Calculated properties

Ga5Al2As3Sb4 (space group R3m) was studied in SevenNet-0 (machine-learned potential), where its lowest zone-centre optic mode frequency (negative when imaginary) equals 24.36 cm-1.
Within DFT (PBEsol), SrInAlS4 (space group P4/nbm) is found to have a lowest zone-centre optic mode frequency (negative when imaginary) of 58.23 cm-1.
Within DFT (r2SCAN), KLuTe4 (space group P4/nbm) is found to have a lowest zone-centre optic mode frequency (negative when imaginary) of 44.50 cm-1.
Within PET-OMAD-S (machine-learned potential), Mg4YSe5 (space group I4/mmm) is found to have a lowest zone-centre optic mode frequency (negative when imaginary) of 47.58 cm-1.